HSE06 hybrid DFT predicts that Pt_i in hexagonal gallium mononitride (charge +1, spin 1/2, about C1 symmetry, nucleus: Ga with 4 N at 1.89 to 2.10 Å and 1 Pt at 2.45 Å, 2.45 Å from the atom with the most spin) (remark: the isotropic part lacks core polarization) has an isotropic ⁶⁹Ga hyperfine coupling a of -99.4 MHz and an axial ⁶⁹Ga hyperfine coupling b (A∥ = a + 2b) of 3.16 MHz.